Computed values

compound & case & method & result \\
\hline
transition state of the gas-phase oxidative addition WCp2 + PH3 → WH(PH2)Cp2 & triplet path & ωB97X-D3(BJ) & P-H distance (breaking bond) 1.47 angstrom; Mayer bond order for the P-H bond being cleaved 0.80; forming W–P bond length 2.42 angstrom; Mayer bond order between the bond-forming W and P atoms 0.72; forming W–H bond length 2.28 angstrom; Mayer bond order between the bond-forming W and H atoms 0.16 \\
reactant complex of the gas-phase oxidative addition Ru(PhEt) + PH3 → RuH(PhEt)(PH2) & triplet; PhEt: ethylbenzene & ωB97X-D3(BJ) & P-H bond length (bond that breaks during the reaction) 1.42 angstrom; Mayer bond order for the phosphorus–hydrogen bond that undergoes cleavage in the reaction 0.93; ruthenium–phosphorus distance for the bond that the reaction forms 2.28 angstrom; Ru-P Mayer bond order (bond formed by the reaction) 0.87; ruthenium–hydrogen distance for the bond that the reaction forms 3.22 angstrom; Ru-H Mayer bond order (bond formed by the reaction) 0.02 \\